First-principles data

* FeRhIr4 in Pmmm: DFT (r2SCAN) calculated electronic band gap 0.0 eV